Q: What does derived from HSE06, and from the study of doping limits (r2SCAN+rVV10, against HSE06's band edges) give for Al$_7$Sb$_2$Te$_8$ (C2)?
A: The span between the two doping limits is 0.73 eV.

Task: estimate the hybrid DFT (HSE06) result for lutetium tantalate (P2/c).
Answer: calculated band gap 6.0 eV

Q: What does DFT (PBEsol) give for V$_2$WCr$_2$As$_4$ (C2/m)?
A: The density is 8.59 g/cm³, the energy above competing phases is -19 meV/atom and the states at Fermi level is 0.56 per eV per atom.

Q: What does DFT (r2SCAN) give for ScAl(BO3)2 (P2/c)?
A: The density is 3.51 g/cm³, the energy above competing phases is 34 meV/atom and the cohesive energy is 6.79 eV/atom.